Formula & Symmetry & Functional & Remark & Energy relative to the composition-weighted average of Sc2PBr3 and Sc2PCl3 in their P4/mmm forms [meV atom⁻¹] \\
\hline
Sc2PBr2Cl & Pmmm & PBE+rVV10L & doubtful: it includes the strain energy of another functional's geometry & 20.95 \\